Formula, Symmetry, Case, Method, Computed minimum direct band gap [eV]
Cu2TiSe2Te, Imm2, "+3% biaxial strain in the (001) plane, other dimensions held", DFT-LDA, 0.612